Calculated properties

When monoclinic La2YTa3O12 in #15 is calculated with r²SCAN, the density is 7.63 g/cm³ and the cohesive energy (E_coh) is 7.41 eV/atom.